First-principles data

MgGe3S2Se2 (R-3m) by DFT (PBEsol) -> harmonic mean of the directional hole effective masses 0.222 mₑ
ScPTe (P4/nmm) by PET-OMAD-S (machine-learned potential) -> heat of formation -1.03 eV/atom
VFe4AlSi2 (R3m), -1.6% uniaxial strain along [0001] by DFT (PBEsol) -> density of states within about 0.4 eV of the Fermi energy 0.500 states/eV per atom, E(ε) − E(0) 3.332 meV per atom, σ (uniaxial, tension positive) -6.301 GPa
BaLaS2Br (P4/nmm) by DFT (PBEsol) -> density of states within about 0.2 eV of the Fermi energy 0.222 states/eV per atom
Ga2O2ClBr (Pmm2) by QSGW -> calculated minimum direct band gap 5.966 eV
Na2O (Pnma) by r2SCAN meta-GGA -> onset of the high-absorption region (α ≥ 10/μm) 3.548 eV, reflectance at 589 nm 7.540 %, n at 589 nm 1.757, extinction coefficient at 589 nm 0.000, n at 193 nm 1.796, extinction coefficient at 193 nm 0.541
CdGa2GeAs4 (I-42m) by r2SCAN meta-GGA -> ΘD (elastic) 306.8 K
FeCoPd6 (P4/mmm), -2.25% biaxial strain in the (001) plane, other dimensions held by DFT (PBEsol) -> magnetic moment 0.88 μB/atom
AlGaN2 (P3m1), P3m1 order with 12% unlike pairs by DFT-LDA (remark: doubtful: it includes the strain energy of another functional's geometry) -> heat of formation -1.46 eV/atom
VNiSb (P63/mmc) by SevenNet-0 (machine-learned potential) -> ΘD (elastic) 248.3 K
Sc5P4Sb (R-3m), on the lattice of Y5P4Sb by HSE06 hybrid DFT -> calculated band gap 0.00 eV
CoNi5 (P2/m) by SOGGA11 -> density of states within about 0.2 eV of the Fermi energy 1.647 states/eV per atom, spin polarisation in the vicinity of the Fermi level -77.83 %, maximum atom-resolved spin moment 1.758 μ_B
Au3AgIn3Bi2 (C2221), on the lattice of Au3AgIn3Sb2 by r2SCAN meta-GGA (remark: doubtful: the result may have an error that comes from the set-up or the analysis) -> mean radius of the first coordination shell around the bismuth site 3.075 Å
C6Br3F3 (C2/c) by SCAN (remark: doubtful: it includes the strain energy of another functional's geometry) -> heat of formation -0.45 eV/atom
SbAsTe3 (P1) by PET-OMat-S+D3(BJ) (machine-learned potential) -> bulk modulus 27 GPa
HfCuSi2 (P4/nmm) by HSE06 hybrid DFT -> average volume per atom 15.2 Å³ per atom
Ag5Ni3 (Amm2) by PET-OMat-S (machine-learned potential) -> average volume per atom 15.1 Å³ per atom
Pb2CdS3 (I4/mmm), +1.5% biaxial strain in the (110) plane, other dimensions held by HSE06 hybrid DFT -> mean nearest-neighbor separation 2.662 Å, shortest S–neighbor distance in the first coordination shell 2.582 Å, distance from sulfur to the furthest atom in its first coordination sphere 3.444 Å
CdHg3Te4 (Pmn21), -2.25% biaxial strain in the (001) plane, other dimensions held by M06-SX -> calculated band gap 0.56 eV
CaCoS2O8 (C2/m) by r2SCANh -> magnetic moment 0.25 μB/atom
Be3Hg3SeTe5 (P3m1), +2% uniaxial strain along [0001], other dimensions held by MS-B86bl -> E(ε) − E(0) 3.680 meV per atom, σ (uniaxial, tension positive) 2.087 GPa
Zn2HfGeO6 (R3) by SevenNet-0 (machine-learned potential) -> lowest zone-center optical phonon frequency (negative if imaginary) 59.99 1/cm
ZrMoS2Te2 (P-6m2) by vdW-DF-cx -> density of states within about 0.2 eV of the Fermi energy 0.582 states/eV per atom
Ba2MnS3 (Pnma), on the lattice of Ba2ZnS3 by HSE06 hybrid DFT -> calculated band gap 2.20 eV
RbTlAu2I4 (I222) by PET-OMAD-S (machine-learned potential) -> heat of formation -0.62 eV/atom
Fe6GaAl (P4/mmm) by r2SCAN meta-GGA -> average volume per atom 12.1 Å³ per atom
Fe2Pd8Ga (C2/m) by PET-OMat-S (machine-learned potential) -> heat of formation -0.22 eV/atom
Cd2Mg6S5Te3 (P3m1), +1% biaxial strain in the (0001) plane, other dimensions held by HSE06 hybrid DFT -> calculated band gap 1.40 eV
NbRu5Al4 (P4/mmm) by DFT (PBEsol) -> density of states within about 0.2 eV of the Fermi energy 0.610 states/eV per atom, shear modulus (VRH average) 112.9 GPa, VRH Young's modulus 289.8 GPa, c11 360.1 GPa, c12 151.6 GPa, c13 155.2 GPa
ScAgLiAl (F-43m) by HSE06 hybrid DFT -> bulk modulus 79 GPa
C2H5N3O3 (Cc), at 1 GPa by DFT-LDA -> calculated minimum direct band gap 3.223 eV
InGaNSb (P3m1), on the lattice of InAlNSb by vdW-DF3-opt1 -> calculated band gap 0.00 eV